Calculated properties

| formula | system | theory | remark | standard Gibbs energy change at 25 °C [kJ/mol] |
|---|---|---|---|---|
| aqueous conversion of [La(HO2)(H2O)7]²⁺ (distorted capped square antiprismatic, singlet, ligand bound by 1 O and 1 OH, protonated at coordinated O) to [La(HO2)(H2O)6]²⁺ (dodecahedral, singlet, ligand bound by 1 O and 1 OH, protonated at coordinated O) | balanced by liquid water; ligand, in any protonation state: peroxide | r²SCAN-D4/SMD//B3LYP-D4 with no outer waters | not checked against measurements | 1.5 |
| the aqueous conversion of [Bi(C2H8N2)(H2O)5]³⁺ (distorted pentagonal bipyramidal, singlet, ligand bound by 2 amine N) to [Bi(C2H8N2)(H2O)4]³⁺ (octahedral, singlet, ligand bound by 2 amine N) | balanced by liquid water; ligand, in any protonation state: ethylenediamine | r²SCAN-D4/SMD//B3LYP-D4 with no outer waters | not checked against measurements | 7.1 |
| aqueous conversion of [Co(C6H5O)(H2O)5]⁺ (octahedral, quartet, ligand bound by 1 phenolic O) to [Co(C6H5O)(H2O)4]⁺ (trigonal bipyramidal, quartet, ligand bound by 1 phenolic O) | balanced by liquid water; ligand, in any protonation state: phenolate | PBE0-D3(BJ)/SMD//B3LYP-D4 with no outer waters | not checked against measurements | 8.6 |
| aqueous conversion of [VO(C2O4)(OH)(H2O)2] (distorted octahedral, singlet, ligand bound by 2 carboxyl O) to [VO2(C2HO4)(H2O)2] (octahedral, singlet, ligand bound by 2 carboxyl O, protonated at carboxyl O) | balanced by liquid water; ligand, in any protonation state: oxalate | PBE0-D3(BJ)/SMD//B3LYP-D4 with no outer waters | not checked against measurements | 15.5 |
| aqueous conversion of [Mn(HO2)2(H2O)4]⁺ (octahedral, quintet, ligand bound by 2 O, protonated at O ×2) to [Mn(HO2)(H2O2)(OH)(H2O)3]⁺ (octahedral, quintet, ligand bound by 1 O and 1 OH, protonated at O ×2 and coordinated O) | balanced by liquid water; ligand, in any protonation state: peroxide | r²SCAN-D4/SMD//B3LYP-D4 with no outer waters | not checked against measurements | 21.3 |
| aqueous reaction of the singlet octahedral complex [GaF3(OH)(H2O)2]⁻ to give the singlet trigonal-bipyramidal complex [GaF3(OH)(H2O)]⁻ | H₂O(l) used to balance the equation | ωB97M-V/SMD//B3LYP-D4 with 12 explicit outer waters and a learned potential's vibrations | not checked against measurements; unsure by about 10 kJ/mol | 11.0 |
| the aqueous conversion of [NbOF(OH)3(H2O)]⁻ (distorted octahedral, singlet) to [NbOF(OH)3]⁻ (trigonal bipyramidal, singlet) | balanced by liquid water | r²SCAN-D4/SMD//B3LYP-D4 with no outer waters | not checked against measurements | 2.5 |
| aqueous conversion of [Zr(C2H5NO2)(OH)2(H2O)4]²⁺ (distorted dodecahedral, singlet, ligand bound by 2 carboxyl O, protonated at amine N) to [Zr(C2H5NO2)(OH)2(H2O)5]²⁺ (dodecahedral, singlet, ligand bound by 1 carboxyl O, protonated at amine N) | balanced by liquid water; ligand, in any protonation state: glycinate | PBE0-D3(BJ)/SMD//B3LYP-D4 with no outer waters | not checked against measurements | 14.0 |
| the aqueous conversion of [Ti(HCO3)(OH)3(H2O)2] (distorted octahedral, singlet, ligand bound by 1 O, protonated at O) to [Ti(CO3)(OH)2(H2O)2] (octahedral, singlet, ligand bound by 2 O) | balanced by liquid water; ligand, in any protonation state: carbonate | LC-ωPBE-D3(BJ)/SMD//B3LYP-D4 with no outer waters | not checked against measurements | -6.2 |
| aqueous conversion of [Mg(C4H4O6)(H2O)5] (octahedral, singlet, ligand bound by 1 carboxyl O, protonated at alcohol O ×2) to [Mg(C4H4O6)(H2O)4] (octahedral, singlet, ligand bound by 1 alcohol OH and 1 carboxyl O, protonated at alcohol O and coordinated alcohol O) | balanced by liquid water; ligand, in any protonation state: L-tartrate | ωB97M-V/SMD//B3LYP-D4 with no outer waters | not checked against measurements | 1.8 |
| aqueous conversion of [Sr(H3SiO4)(H2O)6]⁺ (dodecahedral, singlet, ligand bound by 1 O and 1 OH, protonated at O ×2 and coordinated O) to [Sr(H3SiO4)(H2O)7]⁺ (dodecahedral, singlet, ligand bound by 1 O, protonated at O ×3) | balanced by liquid water; ligand, in any protonation state: silicate | ωB97M-V/SMD//B3LYP-D4 with 12 explicit outer waters and a learned potential's vibrations | not checked against measurements; unsure by about 10 kJ/mol | 10.0 |
| aqueous conversion of C2H7O7P2⁻ (singlet, closed by a hydrogen bond from an acidic OH to another of its oxygens, protonated at alcohol O and phosphoryl O ×3) to C2H7O7P2⁻ (singlet, protonated at alcohol O and phosphoryl O ×3) | ligand, in any protonation state: 1-hydroxyethane-1,1-diphosphonate | ωB97M-V/SMD//B3LYP-D4 with no outer waters | not checked against measurements | 20.8 |
| aqueous conversion of [In(C2H4NO2)(H2O)4]²⁺ (octahedral, singlet, ligand bound by 1 O on N and 1 carbonyl O, protonated at amide N) to [In(C2H4NO2)(H2O)5]²⁺ (pentagonal bipyramidal, singlet, ligand bound by 1 O on N and 1 carbonyl O, protonated at amide N) | balanced by liquid water; ligand, in any protonation state: acetohydroxamate | ωB97M-V/SMD//B3LYP-D4 with 12 explicit outer waters and a learned potential's vibrations | not checked against measurements; unsure by about 10 kJ/mol | 17.0 |
| aqueous conversion of [TiF(OH)3(H2O)2] (distorted octahedral, singlet) to [TiF(OH)3] (tetrahedral, singlet) | H₂O(l) used to balance the equation | r²SCAN-D4/SMD//B3LYP-D4 with no outer waters | not checked against measurements | -0.4 |
| the aqueous conversion of [Cu(C2H3N)(H2O)3]⁺ (distorted tetrahedral, singlet, ligand bound by 1 N) to [Cu(C2H3N)(H2O)2]⁺ (trigonal planar, singlet, ligand bound by 1 N) | balanced by liquid water; ligand, in any protonation state: acetonitrile | LC-ωPBE-D3(BJ)/SMD//B3LYP-D4 with no outer waters | not checked against measurements | -8.4 |
| the aqueous conversion of [Zn(C2H5O7P2)(H2O)4]⁻ (octahedral, singlet, ligand bound by 2 phosphoryl O, protonated at alcohol O and phosphoryl O) to [Zn(C2H5O7P2)(H2O)2]⁻ (tetrahedral, singlet, ligand bound by 2 phosphoryl O, protonated at alcohol O and phosphoryl O) | balanced by liquid water; ligand, in any protonation state: 1-hydroxyethane-1,1-diphosphonate | ωB97M-V/SMD//B3LYP-D4 with no outer waters | not checked against measurements | 8.1 |
| aqueous conversion of [Hg(C2H5NO2)(OH)]⁺ (distorted T-shaped, singlet, ligand bound by 1 amine N and 1 carboxyl O, protonated at carboxyl O) to [Hg(C2H5NO2)(OH)(H2O)]⁺ (T-shaped, singlet, ligand bound by 1 carboxyl O, protonated at amine N) | balanced by liquid water; ligand, in any protonation state: glycinate | r²SCAN-D4/SMD//B3LYP-D4 with no outer waters | not checked against measurements | 3.1 |
| the aqueous conversion of [Ga(C2H4NO2)(H2O)4]²⁺ (octahedral, singlet, ligand bound by 1 amine N and 1 carboxyl O) to [Ga(C2H5NO2)(OH)(H2O)4]²⁺ (octahedral, singlet, ligand bound by 1 carboxyl O, protonated at amine N) | balanced by liquid water; ligand, in any protonation state: glycinate | PBE0-D3(BJ)/SMD//B3LYP-D4 with no outer waters | not checked against measurements | 6.6 |
| aqueous conversion of [Pb(C3H4N2)(OH)(H2O)2]⁺ (seesaw, singlet, ligand bound by 1 ring N, protonated at ring N) to [Pb(C3H4N2)(OH)]⁺ (bent, singlet, ligand bound by 1 ring N, protonated at ring N) | balanced by liquid water; ligand, in any protonation state: imidazole | ωB97M-V/SMD//B3LYP-D4 with no outer waters | not checked against measurements | 3.9 |
| aqueous conversion of [Hg(C3H3O4)(OH)(H2O)2] (distorted seesaw, singlet, ligand bound by 1 carboxyl O, protonated at carboxyl O) to [Hg(C3H3O4)(OH)(H2O)] (T-shaped, singlet, ligand bound by 1 carboxyl O, protonated at carboxyl O) | balanced by liquid water; ligand, in any protonation state: malonate | LC-ωPBE-D3(BJ)/SMD//B3LYP-D4 with no outer waters | not checked against measurements | -10.4 |
| aqueous conversion of [Al(C5H8NO4)(OH)(H2O)4]⁺ (octahedral, singlet, ligand bound by 1 carboxyl O, protonated at amine N) to [Al(C5H7NO4)(H2O)3]⁺ (octahedral, singlet, ligand bound by 1 amine N and 2 carboxyl O) | balanced by liquid water; ligand, in any protonation state: L-glutamate | PBE0-D3(BJ)/SMD//B3LYP-D4 with no outer waters | not checked against measurements | -10.3 |
| aqueous conversion of [Cu(C3H10N2)(H2O)3]²⁺ (square pyramidal, doublet, ligand bound by 2 amine N) to [Cu(C3H10N2)(H2O)4]²⁺ (octahedral, doublet, ligand bound by 2 amine N) | balanced by liquid water; ligand, in any protonation state: 1,3-diaminopropane | LC-ωPBE-D3(BJ)/SMD//B3LYP-D4 with no outer waters | not checked against measurements; a structure keeps a stray imaginary mode | 4.9 |
| aqueous conversion of [MoO2(C2O4)2]²⁻ (distorted octahedral, singlet, ligand bound by 4 carboxyl O) to [MoO2(C2HO4)(C2O4)(OH)]²⁻ (octahedral, singlet, ligand bound by 3 carboxyl O, protonated at carboxyl O) | balanced by liquid water; ligand, in any protonation state: oxalate | r²SCAN-D4/SMD//B3LYP-D4 with no outer waters | not checked against measurements | 20.0 |
| aqueous conversion of [Ru(C3H2O4)(H2O)4]⁺ (octahedral, doublet, ligand bound by 2 carboxyl O) to [Ru(C3H3O4)(OH)(H2O)4]⁺ (octahedral, doublet, ligand bound by 1 carboxyl O, protonated at carboxyl O) | balanced by liquid water; ligand, in any protonation state: malonate | PBE0-D3(BJ)/SMD//B3LYP-D4 with no outer waters | not checked against measurements | 10.6 |
| aqueous conversion of [Zn(C6H5O3)(H2O)4]⁺ (octahedral, singlet, ligand bound by 1 carbonyl O and 1 phenolic O) to [Zn(C6H5O3)(H2O)3]⁺ (trigonal bipyramidal, singlet, ligand bound by 1 carbonyl O and 1 phenolic O) | balanced by liquid water; ligand, in any protonation state: maltolate | ωB97M-V/SMD//B3LYP-D4 with no outer waters | not checked against measurements | 1.7 |
| aqueous conversion of [Cu(NH2OH)(OH)(H2O)3]⁺ (square pyramidal, doublet, ligand bound by 1 amine N, protonated at O on N) to [Cu(NH2OH)(OH)(H2O)2]⁺ (square planar, doublet, ligand bound by 1 amine N, protonated at O on N) | balanced by liquid water; ligand, in any protonation state: hydroxylamine | LC-ωPBE-D3(BJ)/SMD//B3LYP-D4 with no outer waters | not checked against measurements | 5.6 |
| the aqueous conversion of [Si(C4H3O6)(OH)3]²⁻ (trigonal bipyramidal, singlet, ligand bound by 1 alcohol O and 1 carboxyl O, protonated at alcohol O) to [Si(C4H3O6)(OH)3]²⁻ (tetrahedral, singlet, ligand bound by 1 alcohol O, protonated at alcohol O) | ligand, in any protonation state: L-tartrate | ωB97M-V/SMD//B3LYP-D4 with 12 explicit outer waters and a learned potential's vibrations | not checked against measurements; unsure by about 10 kJ/mol | 32.0 |
| aqueous conversion of [In(C5H10NO2S)(H2O)4]²⁺ (pentagonal bipyramidal, singlet, ligand bound by 1 amine N, 1 carboxyl O and 1 thioether S) to [In(C5H11NO2S)(OH)(H2O)4]²⁺ (octahedral, singlet, ligand bound by 1 carboxyl O, protonated at amine N) | balanced by liquid water; ligand, in any protonation state: L-methioninate | PBE0-D3(BJ)/SMD//B3LYP-D4 with no outer waters | not checked against measurements | 6.0 |
| aqueous conversion of [Pb(H2O)6]²⁺ (distorted pentagonal pyramidal, singlet) to [Pb(H2O)4]²⁺ (seesaw, singlet) | H₂O(l) used to balance the equation | ωB97M-V/SMD//B3LYP-D4 with no outer waters | not checked against measurements | -4.3 |
| the aqueous conversion of [Ga(C4H5O6)(H2O)5]²⁺ (octahedral, singlet, ligand bound by 1 carboxyl O, protonated at alcohol O ×2 and carboxyl O) to [Ga(C4H5O6)(H2O)4]²⁺ (octahedral, singlet, ligand bound by 1 alcohol OH and 1 carboxyl O, protonated at alcohol O, carboxyl O and coordinated alcohol O) | balanced by liquid water; ligand, in any protonation state: L-tartrate | PBE0-D3(BJ)/SMD//B3LYP-D4 with no outer waters | not checked against measurements | 6.4 |
| aqueous conversion of [Co(C4H4O4)(H2O)5] (octahedral, quartet, ligand bound by 1 carboxyl O) to [Co(C4H4O4)(H2O)4] (octahedral, quartet, ligand bound by 2 carboxyl O) | balanced by liquid water; ligand, in any protonation state: succinate | LC-ωPBE-D3(BJ)/SMD//B3LYP-D4 with no outer waters | not checked against measurements | 6.8 |
| the aqueous conversion of [Fe(C6H4NO2)(H2O)4]²⁺ (octahedral, sextet, ligand bound by 1 carboxyl O and 1 ring N) to [Fe(C6H5NO2)(OH)(H2O)4]²⁺ (octahedral, sextet, ligand bound by 1 carboxyl O, protonated at ring N) | balanced by liquid water; ligand, in any protonation state: picolinate | LC-ωPBE-D3(BJ)/SMD//B3LYP-D4 with no outer waters | not checked against measurements | 10.9 |